Ta_5/Si(100)-p(2×2), clean, asymmetric dimers (lowest-energy structure found, unreacted with the surface) was studied in r²SCAN+rVV10 (remark: this method missed its lab check; may include a change of the surface itself; an atom lies within the surface; a larger cell may hold a lower, longer shape; rests on an intact structure that is metastable against reacting with the surface), where its energy gain per atom on clustering of isolated adatoms (positive if clustering is favorable) equals 0.30 eV and its energy required to detach a single atom from the cluster onto the bare surface as an isolated adatom equals -0.16 eV. a cluster of 4 Cu atoms on α-cristobalite SiO$_{2}$(101) terminated by 2.4 OSi(CH3)3 and 2.4 OH groups per square nanometer (lowest-energy structure found, unreacted with the surface) was studied in HSE06+D3(BJ)//r²SCAN+rVV10 (remark: the same calculation in r2SCAN+rVV10 missed its lab check; an atom lies within the surface; may include a change of the surface itself; includes the cost of raising sunken adatoms to the surface), where its energy gain per atom on clustering of isolated adatoms (positive if clustering is favorable) equals 1.32 eV. Within PBEsol, a 4-atom ruthenium nucleus on clean θ-TaN(0001) (Ta-terminated) (lowest-energy structure found, unreacted with the surface) (remark: the same calculation in r2SCAN+rVV10 missed its lab check; a larger cell may hold a lower, longer shape) is found to have an energy gain per atom on clustering of isolated adatoms (positive if clustering is favorable) of -0.22 eV, an energy required to detach a single atom from the cluster onto the bare surface as an isolated adatom of -0.36 eV, a ΔE per atom relative to bulk metal of 0.07 eV, a per-atom atomisation energy of the adsorbed cluster into gas-phase atoms, leaving the clean slab of 7.70 eV and a fragmentation energy, N → 2 + 2 atoms, both fragments adsorbed of -0.24 eV. a 2-atom Zn cluster on bare TiN(111), ending in Ti (lowest form found, unreacted with the surface) was studied in r²SCAN+rVV10 (remark: this method missed its lab check; the slab's magnetism may be an artefact), where its energy gain per atom on clustering of isolated adatoms (positive if clustering is favorable) equals 0.08 eV, its energy required to detach a single atom from the cluster onto the bare surface as an isolated adatom equals 0.16 eV, its ΔE per atom relative to bulk metal equals -0.31 eV and its per-atom atomisation energy of the adsorbed cluster into gas-phase atoms, leaving the clean slab equals 1.99 eV. a cluster of 3 copper atoms on the ruthenium (0001) surface with a quarter monolayer of oxygen ordered (2×2) in hcp hollow sites (lowest-energy structure found, unreacted with the surface) was studied in RPBE (remark: the same calculation in r2SCAN+rVV10 missed its lab check), where its energy gain per atom on clustering of isolated adatoms (positive if clustering is favorable) equals 0.16 eV, its energy required to detach a single atom from the cluster onto the bare surface as an isolated adatom equals 0.36 eV, its ΔE per atom relative to bulk metal equals 0.57 eV and its per-atom atomisation energy of the adsorbed cluster into gas-phase atoms, leaving the clean slab equals 2.47 eV. Within RPBE, Ru_3 cluster on the bare WC(0001) surface with W as the outermost layer (lowest-energy structure found, unreacted with the surface) (remark: the same calculation in r2SCAN+rVV10 missed its lab check) is found to have an energy gain per atom on clustering of isolated adatoms (positive if clustering is favorable) of 0.14 eV, an energy required to detach a single atom from the cluster onto the bare surface as an isolated adatom of 0.28 eV, a ΔE per atom relative to bulk metal of 0.29 eV and a per-atom atomisation energy of the adsorbed cluster into gas-phase atoms, leaving the clean slab of 5.68 eV. Within RPBE, Ni6/Ag(111) (lowest-energy structure found, unreacted with the surface) (remark: the same calculation in r2SCAN+rVV10 missed its lab check) is found to have an energy gain per atom on clustering of isolated adatoms (positive if clustering is favorable) of 0.87 eV, an energy required to detach a single atom from the cluster onto the bare surface as an isolated adatom of 1.01 eV, a ΔE per atom relative to bulk metal of 1.22 eV, a per-atom atomisation energy of the adsorbed cluster into gas-phase atoms, leaving the clean slab of 2.92 eV, a fragmentation energy, N → 4 + 2 atoms, both fragments adsorbed of 1.53 eV and a fragmentation energy, N → 3 + 3 atoms, both fragments adsorbed of 1.41 eV. Within rev-vdW-DF2, a 3-atom Ru cluster on chlorinated monoclinic HfO2(-111), with 2.3 terminal Cl and 6.9 bridging Cl per nm² (putative ground state, reactive adsorption included) (remark: the same calculation in r2SCAN+rVV10 missed its lab check; may include a change of the surface itself; it reacts with the surface, and a lower structure may well be missing) is found to have an energy gain per atom on clustering of isolated adatoms (positive if clustering is favorable) of 0.55 eV, a ΔE per atom relative to bulk metal of 2.48 eV and a per-atom atomisation energy of the adsorbed cluster into gas-phase atoms, leaving the clean slab of 4.68 eV. Within HSE06+D3(BJ)//r²SCAN+rVV10, Sb_2 on clean α-Al$_{2}$O$_{3}$(0001) (lowest-energy structure found, unreacted with the surface) (remark: the same calculation in r2SCAN+rVV10 missed its lab check; the flat form isn't level) is found to have an energy gain per atom on clustering of isolated adatoms (positive if clustering is favorable) of 1.07 eV, an energy required to detach a single atom from the cluster onto the bare surface as an isolated adatom of 2.13 eV and a per-atom atomisation energy of the adsorbed cluster into gas-phase atoms, leaving the clean slab of 2.25 eV. rhodium cluster (n = 3) on a monolayer MoTe$_{2}$ support (lowest-energy structure found, unreacted with the surface) was studied in r²SCAN+rVV10 (remark: this method missed its lab check; rests on an intact structure that is metastable against reacting with the surface), where its energy gain per atom on clustering of isolated adatoms (positive if clustering is favorable) equals 0.38 eV, its ΔE per atom relative to bulk metal equals 2.34 eV and its per-atom atomisation energy of the adsorbed cluster into gas-phase atoms, leaving the clean slab equals 3.45 eV. Ru6/Cu(111) (lowest-energy structure found, unreacted with the surface) was studied in RPBE (remark: the same calculation in r2SCAN+rVV10 missed its lab check), where its energy gain per atom on clustering of isolated adatoms (positive if clustering is favorable) equals 1.60 eV, its ΔE per atom relative to bulk metal equals 1.64 eV, its per-atom atomisation energy of the adsorbed cluster into gas-phase atoms, leaving the clean slab equals 4.33 eV, its fragmentation energy, N → 4 + 2 atoms, both fragments adsorbed equals 2.01 eV and its fragmentation energy, N → 3 + 3 atoms, both fragments adsorbed equals 2.57 eV. Within PBEsol, an adsorbed tantalum cluster of 2 atoms on clean MgO(100) (lowest-energy structure found, unreacted with the surface) (remark: the same calculation in r2SCAN+rVV10 missed its lab check) is found to have an energy gain per atom on clustering of isolated adatoms (positive if clustering is favorable) of 2.26 eV, an energy required to detach a single atom from the cluster onto the bare surface as an isolated adatom of 4.53 eV, a ΔE per atom relative to bulk metal of 4.46 eV and a per-atom atomisation energy of the adsorbed cluster into gas-phase atoms, leaving the clean slab of 4.47 eV. Within HSE06+D3(BJ)//r²SCAN+rVV10, a 6-atom Mo cluster on bare α-MoO3(010) (lowest form found, unreacted with the surface) (remark: the same calculation in r2SCAN+rVV10 missed its lab check; an atom lies within the surface; a larger cell may hold a lower, longer shape; the program warned about an electronic state) is found to have an energy gain per atom on clustering of isolated adatoms (positive if clustering is favorable) of 0.02 eV, a per-atom atomisation energy of the adsorbed cluster into gas-phase atoms, leaving the clean slab of 4.68 eV and a fragmentation energy, N → 4 + 2 atoms, both fragments adsorbed of -1.07 eV. Within rev-vdW-DF2, a 3-atom silver cluster supported on the bare (10-10) surface of wurtzite ZnO (lowest-energy structure found, unreacted with the surface) (remark: the same calculation in r2SCAN+rVV10 missed its lab check) is found to have an energy gain per atom on clustering of isolated adatoms (positive if clustering is favorable) of 0.67 eV, an energy required to detach a single atom from the cluster onto the bare surface as an isolated adatom of 0.56 eV, a ΔE per atom relative to bulk metal of 0.95 eV and a per-atom atomisation energy of the adsorbed cluster into gas-phase atoms, leaving the clean slab of 1.82 eV. Within rev-vdW-DF2, Ta 2-mer on monolayer hexagonal BN (lowest-energy structure found, unreacted with the surface) (remark: the same calculation in r2SCAN+rVV10 missed its lab check) is found to have an energy gain per atom on clustering of isolated adatoms (positive if clustering is favorable) of 2.41 eV, an energy required to detach a single atom from the cluster onto the bare surface as an isolated adatom of 4.81 eV, a ΔE per atom relative to bulk metal of 5.16 eV and a per-atom atomisation energy of the adsorbed cluster into gas-phase atoms, leaving the clean slab of 3.10 eV. a 2-atom Mo cluster on bare Si0.5Ge0.5(100), with buckled dimers (p(2×2)) (lowest form found, unreacted with the surface) was studied in HSE06+D3(BJ)//r²SCAN+rVV10 (remark: the same calculation in r2SCAN+rVV10 missed its lab check; may include a change of the surface itself; an atom lies within the surface; rests on an intact structure that is metastable against reacting with the surface; the program warned about an electronic state), where its energy gain per atom on clustering of isolated adatoms (positive if clustering is favorable) equals 0.62 eV and its energy required to detach a single atom from the cluster onto the bare surface as an isolated adatom equals 1.25 eV. Within PBEsol, the Ru_n cluster (n = 2) adsorbed on a 1T-phase SnS$_{2}$ monolayer (lowest-energy structure found, unreacted with the surface) (remark: the same calculation in r2SCAN+rVV10 missed its lab check; a much lower form may have been missed; rests on an intact structure that is metastable against reacting with the surface; a cluster fell apart in this method; its magnetic state differs between methods) is found to have an energy gain per atom on clustering of isolated adatoms (positive if clustering is favorable) of -1.20 eV, an energy required to detach a single atom from the cluster onto the bare surface as an isolated adatom of -2.40 eV, a ΔE per atom relative to bulk metal of 2.81 eV and a per-atom atomisation energy of the adsorbed cluster into gas-phase atoms, leaving the clean slab of 4.96 eV. Within PBEsol, 6-atom Ni cluster on the unpassivated (001) surface of β-Mo$_{2}$N-type tetragonal W$_{2}$N (lowest-energy structure found, unreacted with the surface) (remark: the same calculation in r2SCAN+rVV10 missed its lab check; rests on an intact structure that is metastable against reacting with the surface; the surface is metastable, as it has a lower form; the flat form isn't level) is found to have an energy gain per atom on clustering of isolated adatoms (positive if clustering is favorable) of 0.02 eV, an energy required to detach a single atom from the cluster onto the bare surface as an isolated adatom of -0.02 eV, a ΔE per atom relative to bulk metal of 0.20 eV, a per-atom atomisation energy of the adsorbed cluster into gas-phase atoms, leaving the clean slab of 5.26 eV, a fragmentation energy, N → 4 + 2 atoms, both fragments adsorbed of 0.69 eV and a fragmentation energy, N → 3 + 3 atoms, both fragments adsorbed of 0.00 eV. Co6/Al(111) (lowest-energy structure found, unreacted with the surface) was studied in r²SCAN+rVV10 (remark: this method missed its lab check; a larger cell may hold a lower, longer shape; rests on an intact structure that is metastable against reacting with the surface), where its energy gain per atom on clustering of isolated adatoms (positive if clustering is favorable) equals 0.79 eV, its energy required to detach a single atom from the cluster onto the bare surface as an isolated adatom equals 1.08 eV, its per-atom atomisation energy of the adsorbed cluster into gas-phase atoms, leaving the clean slab equals 3.95 eV, its fragmentation energy, N → 4 + 2 atoms, both fragments adsorbed equals 1.39 eV and its fragmentation energy, N → 3 + 3 atoms, both fragments adsorbed equals 1.27 eV. a 2-atom Ru cluster on a free monolayer of MoS2, with one top S in 16 missing (lowest form found, unreacted with the surface) was studied in r²SCAN+rVV10 (remark: this method missed its lab check; each separated part has a vacancy of its own), where its energy gain per atom on clustering of isolated adatoms (positive if clustering is favorable) equals -0.57 eV and its energy required to detach a single atom from the cluster onto the bare surface as an isolated adatom equals -1.13 eV. Within r²SCAN+rVV10, the Ir_n cluster (n = 5) adsorbed on a 1T-phase PtSe$_{2}$ monolayer (lowest-energy structure found, unreacted with the surface) (remark: this method missed its lab check; rests on an intact structure that is metastable against reacting with the surface; the program warned about an electronic state) is found to have an energy gain per atom on clustering of isolated adatoms (positive if clustering is favorable) of 1.92 eV, an energy required to detach a single atom from the cluster onto the bare surface as an isolated adatom of 2.86 eV, a ΔE per atom relative to bulk metal of 2.78 eV, a per-atom atomisation energy of the adsorbed cluster into gas-phase atoms, leaving the clean slab of 4.80 eV and a fragmentation energy, N → 3 + 2 atoms, both fragments adsorbed of 4.16 eV. Within r²SCAN+rVV10, an adsorbed titanium cluster of 2 atoms on clean InP(110) (putative ground state, reactive adsorption included) (remark: this method missed its lab check; an atom lies within the surface; it reacts with the surface, and a lower structure may well be missing) is found to have an energy gain per atom on clustering of isolated adatoms (positive if clustering is favorable) of 0.08 eV, a ΔE per atom relative to bulk metal of 0.48 eV and a per-atom atomisation energy of the adsorbed cluster into gas-phase atoms, leaving the clean slab of 4.40 eV. Within RPBE, a 6-atom Cu cluster on Rh(111) (lowest form found, unreacted with the surface) (remark: the same calculation in r2SCAN+rVV10 missed its lab check) is found to have an energy gain per atom on clustering of isolated adatoms (positive if clustering is favorable) of 0.32 eV, an energy required to detach a single atom from the cluster onto the bare surface as an isolated adatom of 0.47 eV, a ΔE per atom relative to bulk metal of 0.14 eV, a per-atom atomisation energy of the adsorbed cluster into gas-phase atoms, leaving the clean slab of 2.90 eV, a fragmentation energy, N → 4 + 2 atoms, both fragments adsorbed of 0.71 eV and a fragmentation energy, N → 3 + 3 atoms, both fragments adsorbed of 0.65 eV. Within PBEsol, an adsorbed tungsten cluster of 2 atoms on clean ZrN(100) (lowest-energy structure found, unreacted with the surface) (remark: the same calculation in r2SCAN+rVV10 missed its lab check) is found to have an energy gain per atom on clustering of isolated adatoms (positive if clustering is favorable) of 1.14 eV, an energy required to detach a single atom from the cluster onto the bare surface as an isolated adatom of 2.27 eV, a ΔE per atom relative to bulk metal of 3.21 eV and a per-atom atomisation energy of the adsorbed cluster into gas-phase atoms, leaving the clean slab of 5.93 eV. Within RPBE, a cluster of 2 Rh atoms on bare CoSi$_{2}$(111) ending in Si-Co-Si (putative ground state, reactive adsorption included) (remark: the same calculation in r2SCAN+rVV10 missed its lab check; it reacts with the surface, and a lower structure may well be missing) is found to have an energy gain per atom on clustering of isolated adatoms (positive if clustering is favorable) of -0.56 eV, a ΔE per atom relative to bulk metal of -0.30 eV and a per-atom atomisation energy of the adsorbed cluster into gas-phase atoms, leaving the clean slab of 5.29 eV. Within r²SCAN+rVV10, a 3-atom Ni cluster on Mo(110) (lowest form found, unreacted with the surface) (remark: this method missed its lab check) is found to have an energy gain per atom on clustering of isolated adatoms (positive if clustering is favorable) of 0.21 eV, an energy required to detach a single atom from the cluster onto the bare surface as an isolated adatom of 0.36 eV, a ΔE per atom relative to bulk metal of 0.15 eV and a per-atom atomisation energy of the adsorbed cluster into gas-phase atoms, leaving the clean slab of 4.70 eV. a 6-atom Cu cluster on 4H-SiC(0001), with one H on each top Si atom (lowest form found, unreacted with the surface) was studied in rev-vdW-DF2 (remark: the same calculation in r2SCAN+rVV10 missed its lab check; rests on an intact structure that is metastable against reacting with the surface), where its energy gain per atom on clustering of isolated adatoms (positive if clustering is favorable) equals 1.54 eV, its ΔE per atom relative to bulk metal equals 1.55 eV, its per-atom atomisation energy of the adsorbed cluster into gas-phase atoms, leaving the clean slab equals 2.05 eV, its fragmentation energy, N → 4 + 2 atoms, both fragments adsorbed equals 2.09 eV and its fragmentation energy, N → 3 + 3 atoms, both fragments adsorbed equals 2.57 eV. Within HSE06+D3(BJ)//r²SCAN+rVV10, niobium cluster (n = 2) on a monolayer WSe$_{2}$ support (lowest-energy structure found, unreacted with the surface) (remark: the same calculation in r2SCAN+rVV10 missed its lab check) is found to have an energy gain per atom on clustering of isolated adatoms (positive if clustering is favorable) of 0.93 eV, an energy required to detach a single atom from the cluster onto the bare surface as an isolated adatom of 1.86 eV and a per-atom atomisation energy of the adsorbed cluster into gas-phase atoms, leaving the clean slab of 2.87 eV. cobalt cluster (n = 2) on a monolayer MoSe$_{2}$ support (lowest-energy structure found, unreacted with the surface) was studied in rev-vdW-DF2 (remark: the same calculation in r2SCAN+rVV10 missed its lab check; an atom lies within the surface; rests on an intact structure that is metastable against reacting with the surface; the flat form isn't level), where its energy gain per atom on clustering of isolated adatoms (positive if clustering is favorable) equals 0.35 eV, its energy required to detach a single atom from the cluster onto the bare surface as an isolated adatom equals 0.70 eV, its ΔE per atom relative to bulk metal equals 2.50 eV and its per-atom atomisation energy of the adsorbed cluster into gas-phase atoms, leaving the clean slab equals 2.67 eV. a 5-atom Sn cluster on Ti(0001) (lowest form found, unreacted with the surface) was studied in r²SCAN+rVV10 (remark: this method missed its lab check; the slab's magnetism may be an artefact), where its energy gain per atom on clustering of isolated adatoms (positive if clustering is favorable) equals 0.11 eV, its energy required to detach a single atom from the cluster onto the bare surface as an isolated adatom equals 0.11 eV, its per-atom atomisation energy of the adsorbed cluster into gas-phase atoms, leaving the clean slab equals 4.43 eV and its fragmentation energy, N → 3 + 2 atoms, both fragments adsorbed equals 0.01 eV. an adsorbed platinum cluster of 2 atoms on clean AlN(10-10) (lowest-energy structure found, unreacted with the surface) was studied in PBEsol (remark: the same calculation in r2SCAN+rVV10 missed its lab check), where its energy gain per atom on clustering of isolated adatoms (positive if clustering is favorable) equals 0.27 eV, its energy required to detach a single atom from the cluster onto the bare surface as an isolated adatom equals 0.55 eV and its ΔE per atom relative to bulk metal equals 1.67 eV. Within PBEsol, Au2/Ta(110) (lowest-energy structure found, unreacted with the surface) (remark: the same calculation in r2SCAN+rVV10 missed its lab check) is found to have an energy gain per atom on clustering of isolated adatoms (positive if clustering is favorable) of -0.02 eV, an energy required to detach a single atom from the cluster onto the bare surface as an isolated adatom of -0.04 eV, a ΔE per atom relative to bulk metal of -0.83 eV and a per-atom atomisation energy of the adsorbed cluster into gas-phase atoms, leaving the clean slab of 4.56 eV.